gas-phase reaction InH2(NEtMe) → InH3 + MeN=CHMe / PBE0-D3(BJ) / absolute wavenumber of the transition state's imaginary normal mode: 781 1/cm / dTS(C-H), breaking bond: 1.657 Å / dTS(In-N), breaking bond: 2.275 Å / dTS(In-H), forming bond: 1.900 Å
gas-phase reaction BiMe3 + HF → BiMe2F + CH4 / PBE0-D3(BJ) / absolute wavenumber of the transition state's imaginary normal mode: 1058 1/cm / dTS(F-H), breaking bond: 1.253 Å / dTS(Bi-C), breaking bond: 2.593 Å / dTS(C-H), forming bond: 1.303 Å / dTS(Bi-F), forming bond: 2.421 Å